First-principles data

* MgNiGe3As4 (P63/mmc): r²SCAN+rVV10 average volume per atom 19.8 A^3/atom
* InRuO4 (I41md): HSE06 hybrid DFT calculated VBM–CBM gap 1.83 eV
* NiIr2O5 (C2/m): r²SCAN+U E_f -0.70 eV per atom
* Ba2Fe3CdAs4 (P4/nmm): r2SCAN meta-GGA E_f -0.68 eV per atom
* BaCr2SnS5 (I4/mmm): r2SCAN meta-GGA magnetization M 0.00 μB per atom
* Ti4Cr2Ge5 (Ibam), (1 1 0) surface: r2SCAN meta-GGA workfunction 4.95 eV
* K2ZnH2O (Cmcm): derived from G₀W₀@HSE06 G0W0 correction to the HSE06 band gap 1.37 eV
* NO2 (nitrogen dioxide) (P1): rev-vdW-DF2 E_f -0.21 eV per atom
* NaAlHfSe4 (C2/m): r2SCAN meta-GGA shear modulus 16 GPa, Young's modulus 41 GPa
* KOsO3 (R-3): r2SCAN meta-GGA E_f -1.41 eV per atom
* BaCa2O3 (P3): r2SCAN meta-GGA average volume per atom 16.7 A^3/atom
* olivine-type Mg2GeS4: r²SCANh average volume per atom 20.5 A^3/atom
* GeO2 (germania) (P21/c), (0 1 1) surface: r2SCAN meta-GGA specific surface energy 1.31 J/m^2
* Ba2Sc2Te5 (Pnma): r2SCAN meta-GGA E_f -1.68 eV per atom
* VCu2Zn (Pmma): r2SCAN meta-GGA E_f -0.05 eV per atom
* Fe3Pt (Pm-3n): r2SCAN meta-GGA calculated VBM–CBM gap 0.00 eV
* AgMg2(PO4)2 (P21/c): HSE06 hybrid DFT calculated VBM–CBM gap 2.14 eV
* Cu4MoO5 (I-4): r2SCAN meta-GGA average volume per atom 13.6 A^3/atom
* LuMnCoSi2 (P4/nmm), (1 0 4) surface: r2SCAN meta-GGA specific surface energy 1.87 J/m^2
* NiCoMnMo4B7N7Se2S6Cl6 (P3): HSE06 hybrid DFT calculated smallest direct gap 1.86 eV
* Be7Ni8Cr14Sn2O40 (Pm): r2SCAN meta-GGA bulk modulus B 190 GPa
* Be2PCl (I-42d): diffusion Monte Carlo on cohesion (with LDA's fixed nodes) atomisation energy per atom calculated with diffusion QMC 3.54 eV per atom
* Cr2SnO5 (Cmcm): r²SCAN+U+rVV10 E_f -2.12 eV per atom
* YScO2 (R-3m): r2SCAN meta-GGA shear modulus 55 GPa, Young's modulus 145 GPa